Simulation summary

HSE06 ΔSCF on r2SCAN+rVV10 geometries predicts that a surface Zn atom (bonded to 4 O; 1.7 Å below the adsorbate-free surface's top heavy atom) beside intact adsorbed SiH3(NiPr2) on bare amorphous InGaZnO4 substrate (adsorption density 0.86 nm⁻²) (remark: its lab check passed, but had no case like this; one small patch, and a learned potential made the glass; partly dissociated, with a bond stretched by over 18%; at best metastable, as a reacted form is lower; a bond of the surface opens) has a Zn 2p3/2 binding energy shift relative to the substrate peak of 0.02 eV.
r2SCAN ΔSCF on r2SCAN+rVV10 geometries gives a surface Zn atom (bonded to 3 F and O; 1.4 Å below the surface's top heavy atom; one of 4 alike) of fluorinated wurtzite ZnO(10-10), with 11.9 F per nm² (remark: its lab check passed, but had no case like this; the surface is metastable, as it has a lower form) a Zn 2p3/2 binding energy shift relative to the substrate peak of 0.83 eV, a Zn 2p3/2 CLS in the initial-state approximation, relative to the substrate peak of -0.10 eV and a screening component of the substrate-referenced zinc 2p3/2 binding-energy shift of 0.93 eV.